Computed values

an O vacancy with added F near the interface of amorphous HfO2 on amorphous In2O3, 6.5 Å into the amorphous In2O3 from interface 1; HSE06 (remark: one site in one model; a lower structure may be missing; not checked against measurements); binding energy (positive if bound) relative to interstitial F 5.8 Å into the amorphous In2O3 (Fermi level at the VBM of amorphous In2O3) -0.70 eV; binding energy (positive if bound) relative to interstitial F 5.8 Å into the amorphous In2O3 (Fermi level at mid-gap of amorphous In2O3) 1.34 eV; binding energy (positive if bound) relative to interstitial F 5.8 Å into the amorphous In2O3 (Fermi level at the CBM of amorphous In2O3) 1.95 eV